DFT results

We ran rigid-ion Morse (force field) on the (110) surface of Li2SiO3 (lithium metasilicate) [Cmc2_1, #36] (14.0 Å slab) and found that its surface formation energy is 1.0 J m⁻².
We ran r2SCAN on the (10-10) surface of Hf3Rh2PdAl3 [P-62m] (12.3 Å film) and found that its surface formation energy is 2.3 J m⁻².
We ran HSE06 on the (100) surface of Al4PAs2Sb [I-42m, #121] (5.7 Å slab) and found that its surface formation energy is 0.5 J m⁻².
When the (110) surface of B2 thorium monoselenide (15.3 Å slab) is calculated with r²SCAN+SOC, the surface formation energy is 1.1 J m⁻².
When the (110) surface of Ag2Al [C2/c] (8.2 Å film) is calculated with r2SCAN (remark: doubtful: a label or description may not fit the structure that was computed), the surface formation energy is 1.1 J m⁻².
When the (010) surface of TiRu3Al2 [Cmmm, #65] (12.7 Å slab) is calculated with PET-MAD-S 1.6 (machine-learned potential), the surface formation energy is 2.3 J m⁻².
We ran LDA on the (11-20) surface of RbNaTlBi [R3m, #160] (10.6 Å slab) (remark: doubtful: it includes the strain energy of another functional's geometry) and found that its surface formation energy is 0.4 J m⁻².
When the (100) surface of BaZnOS (barium zinc oxysulfide) [Pca2_1, #29] (15.6 Å slab) is calculated with r2SCAN, the surface formation energy is 0.4 J m⁻².
We ran PBEsol on the (10-10) surface of YRh4Ga2Al [R-3m] (5.0 Å film) and found that its surface formation energy is 1.9 J m⁻².
When the (110) surface of Ti5Mo [P-1, #2] (5.3 Å slab) is calculated with LDA (remark: doubtful: it includes the strain energy of another functional's geometry), the surface formation energy is 2.5 J m⁻².
We ran MACE-MPA-0 (machine-learned potential) on the (100) surface of Y2Ge3N4O3 [P-421m] (11.7 Å film) and found that its surface formation energy is 1.6 J m⁻².
When the (11-20) surface of SrCuP [P-6m2, #187] (18.2 Å slab) is calculated with HSE06 (remark: doubtful: it includes the strain energy of another functional's geometry), the surface formation energy is 0.9 J m⁻².
When the (001) surface of TaRh2 [Pnma, #62] (12.3 Å slab) is calculated with r²SCAN+SOC (remark: doubtful: it includes the strain energy of another functional's geometry), the surface formation energy is 2.4 J m⁻².
We ran LDA on the (010) surface of Zn2SnAs3 [Cc, #9] (6.1 Å slab) (remark: doubtful: it includes the strain energy of another functional's geometry) and found that its surface formation energy is 0.9 J m⁻².
We ran BEEF-vdW on the (100) surface of Mn2Fe [C2/m, #12] (17.3 Å slab) (remark: doubtful: it includes the strain energy of another functional's geometry) and found that its surface formation energy is 3.4 J m⁻².
We ran optB88-vdW on the (001) surface of HfTaGe [P4/nmm, #129] (22.2 Å slab) (remark: doubtful: it includes the strain energy of another functional's geometry) and found that its surface formation energy is 2.3 J m⁻².
We ran BEEF-vdW on the (010) surface of La2Fe2Al2C [C2/m, #12] (6.3 Å slab) (remark: doubtful: it includes the strain energy of another functional's geometry) and found that its surface formation energy is 1.6 J m⁻².
When the (11-20) surface of Zr3NbN4 [R-3m, #166] (6.4 Å slab) is calculated with PBEsol, the surface formation energy is 2.8 J m⁻².
When the (100) surface of In2Al3Sb5 [I-4m2] (8.9 Å film) is calculated with r2SCAN, the surface formation energy is 0.6 J m⁻².
We ran optB88-vdW on the (001) surface of β-LiSn [I41/amd] (17.1 Å film) and found that its surface formation energy is 0.7 J m⁻².
When the (110) surface of TaCo5Al4 [P4/mmm] (7.9 Å film) is calculated with MACE-MPA-0 (machine-learned potential), the surface formation energy is 2.0 J m⁻².
When the (100) surface of TiAl6 [C2/m, #12] (14.2 Å slab) is calculated with LDA (remark: doubtful: it includes the strain energy of another functional's geometry), the surface formation energy is 1.0 J m⁻².
We ran HSE06 on the (001) surface of Ta3Ga2N [P4_132, #213] (5.2 Å slab) (remark: doubtful: it includes the strain energy of another functional's geometry) and found that its surface formation energy is 2.4 J m⁻².
We ran PET-MAD-S 1.6 (machine-learned potential) on the (10-10) surface of Y3RuAl3Sn2 [P-62m, #189] (18.6 Å slab) and found that its surface formation energy is 1.2 J m⁻².
When the (100) surface of Ba2Sr6Ca [C2/m, #12] (18.7 Å slab) is calculated with MACE-MPA-0 (machine-learned potential), the surface formation energy is 0.3 J m⁻².
We ran MACE-MPA-0 (machine-learned potential) on the (11-20) surface of ScInN2 [P3m1, #156] (7.1 Å slab) and found that its surface formation energy is 1.3 J m⁻².
When the (11-20) surface of Eu2O2S [P-3m1, #164] (3.8 Å slab) is calculated with r2SCAN (remark: doubtful: it includes the strain energy of another functional's geometry), the surface formation energy is 1.0 J m⁻².
When the (110) surface of Cs2RuCl6 (cesium hexachlororuthenate(IV)) [Fm-3m, #225] (7.2 Å slab) is calculated with r2SCAN (remark: doubtful: the reference from which the result counts may be unsound), the surface formation energy is 0.1 J m⁻².
When the (100) surface of Au3Cu [I4/mmm] (7.9 Å film) is calculated with r2SCAN, the surface formation energy is 1.2 J m⁻².
We ran r2SCAN on the (10-11) surface of MgHfO3 (magnesium hafnate) [R-3, #148] (13.1 Å slab) and found that its surface formation energy is 1.7 J m⁻².
We ran LDA on the (100) surface of TaCoNi2 [I-4m2, #119] (9.1 Å slab) (remark: doubtful: it includes the strain energy of another functional's geometry) and found that its surface formation energy is 3.2 J m⁻².
When the (110) surface of Pt3CuAl2 [P4/mmm] (6.0 Å film) is calculated with PBEsol, the surface formation energy is 1.8 J m⁻².